DFT results

interstitial O near the interface of Al2O3 on Al0.25Ga0.75N(0001), 4.8 Å into the Al0.25Ga0.75N from interface 1, the Ga face, (0001), of Al0.25Ga0.75N against Al2O3, bonded to 2 Al + 2 Ga at charge +2, bonded to 3 Al at charge -2 by HSE06 (remark: one site in one model; a metastable level; includes a wider rearrangement of the stack; the defect moves or rebonds away from this site; this method missed its lab check; includes rebonding) => ε_vert(-1→-2) − E_VBM(Al0.25Ga0.75N) 4.25 eV, E_relax after vertical transition (-1 → -2) 1.68 eV, ε_vert(-2→-1) − E_VBM(Al0.25Ga0.75N) 1.21 eV, E_relax after vertical transition (-2 → -1) 1.36 eV, total mass-weighted displacement, -1/-2 4.2 amu^½ Å